DFT results

compound	symmetry	case	theory	volume [A^3/atom]
B6NP5	Pmm2	-	LDA	10.3
Na2CdCl2Br2	I4/mmm	-	PBE0	29.3
MgZnC2N4	R-3m	1 + 1 superlattice	LDA	10.4
Li2CdSnSe2Te2	C2	-	r²SCAN	29.4
Ga4PAsSb2	I-4	-	r²SCAN	24.9
CuPN2	I-42d	-0.8% biaxial strain in the (110) plane	r²SCAN-L	9.6
CaBi2HfO6	R3	-	MN15	14.6
scheelite SrWO4	-	+1.6% uniaxial strain along [110]	r²SCAN+D3(BJ)	14.6
YCoAl5	P4/mmm	+1% uniaxial strain along [100]	HSE	17.1
Cu2FeBr4	I-42m	-	LDA	22.1
MgBe4S2Se3	Imm2	-	rVV10	18.0
CaNiAlSi2	I-4m2	-	mBEEF	16.5
Zr3TiF8	R3m	-	r²SCAN+D3(BJ)	13.1
LaY3Ag2	P4/mmm	-	rSCAN	27.7
NbZn2Ag	P4/mmm	-	r²SCAN	15.7
InAl4N5	R-3m	at 12 GPa	LDA	8.6